* clean W(110) surface, reaction Ta(NMe2)5 → Ta(NMe2)4* + NMe2* (Ta(NMe2)5 = pentakis(dimethylamido)tantalum) at a full inhibitor layer of aniline (bound by aniline → C6H6N* + ½ H2; 2.0 per nm²), 1.48 nm² cell, gas at 10 Pa: transition-state theory on r2SCAN+rVV10 (remark: not checked against measurements; with estimated vibrations) log10 of the attempt frequency for reaction from the adsorbed state in s⁻¹ at 250 °C 9.6, base-10 logarithm of the unimolecular rate constant from the adsorbed state in s⁻¹ at 250 °C -5.2